DFT results

rocksalt silver monochloride in Fm-3m, no. 225, (0 0 1) facet, 16.3 Å thin film by DFT-PBEsol → average nearest-neighbor distance 2.700 angstrom, height difference between the highest and lowest nuclei in the film 13.78 angstrom, closest atom–atom distance 2.667 angstrom
C<sub>2</sub>SiSn in R3m, no. 160 by DFT-r2SCAN (remark: doubtful: it includes the strain energy of another functional's geometry) → formation energy from the elements 0.34 eV/atom